Compound & System & Functional & Length of the Si–Ge bond to the leaving group [Å] & Magnitude of the imaginary frequency ν‡ [cm^-1] & Silicon–oxygen separation along the forming bond [Å] & Angle of the bond being formed to the leaving-group bond [deg] \\
\hline
first transition state in the aqueous oxidation of the Si-Ge bond of Si(GeH3)2(OH)-GeH3 (a cluster model of SiGe) by HO2⁻ & 3 further explicit waters, etchant at 1 mol/L, multistep oxidation; at this point: Si-O forms & B3LYP-D4/C-PCM & 2.398 & 93 & 2.401 & 80 \\